Computed values

Within rev-vdW-DF2, the band of the bend of OH bonded to Si (mixed with the Si-O stretch of OH bonded to Si; bend of CH bonded to two C and Hf; one mode per cell) at the reacting site after the step O-H* + HfCp2Me2 → O-Hf(C5H5)2Me* + CH4 on α-cristobalite SiO2(101) with 4.9 single silanols per nm² (1.6 nm² cell) (remark: such values missed their lab check in r2SCAN+rVV10; the product may have lower forms) is found to have a harmonic vibrational wavenumber ν̃ of 895 cm^-1.